[transition-state theory on RPBE with PBEsol's prefactor] lone Ru adatom on the Mn-alloyed W(110) surface, with Mn in 25% of top-layer sites (remark: not checked against measurements; the added element's arrangement is assumed): rate per path of hopping in the easiest direction (25 °C) = 0.021 s⁻¹, rate per path of hopping in the easiest direction (100 °C) = 13 s⁻¹, rate per path of hopping in the easiest direction (250 °C) = 20000 s⁻¹, rate per path of hopping in the easiest direction (400 °C) = 1.1e+06 s⁻¹
[transition-state theory on PBEsol with r²SCAN+rVV10's prefactor] isolated Cu adatom on Cu(111) carrying one O atom per four surface atoms (remark: not checked against measurements; the added element's arrangement is assumed): rate per path of hopping in the easiest direction (25 °C) = 0.0011 s⁻¹, rate per path of hopping in the easiest direction (100 °C) = 1.7 s⁻¹, rate per path of hopping in the easiest direction (250 °C) = 7400 s⁻¹, rate per path of hopping in the easiest direction (400 °C) = 770000 s⁻¹